{"compound": "chalcopyrite-type zinc tin phosphide", "method": "DFT (PBE)", "bulk modulus [GPa]": 65, "measured": "bulk modulus 69.4 GPa (chalcopyrite, 298 K)"}
{"compound": "Hf3Zr5Si8", "space_group": "Pm", "method": "PET-MAD-S 1.6 (machine-learned potential)", "bulk modulus [GPa]": 132}
{"compound": "Cu3In2AlO6", "space_group": "C2/m", "method": "AM05", "bulk modulus [GPa]": 139}
{"compound": "yttrium niobate", "space_group": "Cmmm", "method": "MACE-MPA-0 (machine-learned potential)", "bulk modulus [GPa]": 161}
{"compound": "Pt2Ru2GeSi3", "space_group": "Pm", "method": "MACE-MPA-0 (machine-learned potential)", "bulk modulus [GPa]": 173}
{"compound": "antimony tetroxide", "space_group": "Fm-3m", "method": "PET-MAD-S 1.6 (machine-learned potential)", "bulk modulus [GPa]": 198, "measured": "SbO2 (β): bulk modulus 105 GPa"}
{"compound": "Sc2Te2Se", "space_group": "I-4m2", "method": "SevenNet-0 (machine-learned potential)", "bulk modulus [GPa]": 48}
{"compound": "NbMo2CrN4", "space_group": "P2/m", "method": "MACE-MPA-0 (machine-learned potential)", "bulk modulus [GPa]": 340}